[HISS] monoclinic HfO2 (space group P21/c), Ir on Hf's site, net spin 1 μB at charge -2 and 0 μB at charge -3 (remark: one charge is never the lowest (negative U)): mass-weighted displacement ΔQ between charge states -2 and -3 = 3.50 amu^½ Å, maximum atomic displacement between charge states -2 and -3 = 0.19 Å
[DD-r2SCAN] wurtzite GaN (space group P63mc), N on Ga's site, net spin 0 μB at charge 0 and 1 μB at charge -1, in a metastable form at charge 0: mass-weighted displacement ΔQ between charge states 0 and -1 = 2.60 amu^½ Å, maximum atomic displacement between charge states 0 and -1 = 0.35 Å
[DD-r2SCAN] beta-Si3N4, oxygen interstitial, net spin 1 μB at charge -1 and 0 μB at charge -2 (remark: one charge is never the lowest (negative U)): mass-weighted displacement ΔQ between charge states -1 and -2 = 6.70 amu^½ Å, maximum atomic displacement between charge states -1 and -2 = 0.84 Å
[HSE06 hybrid DFT] Si, hydrogen-gold pair (H_i–Au_Si), net spin 1 μB at charge +1 and 2 μB at charge 0 (remark: the spin is unsure): mass-weighted displacement ΔQ between charge states +1 and 0 = 1.32 amu^½ Å, maximum atomic displacement between charge states +1 and 0 = 0.08 Å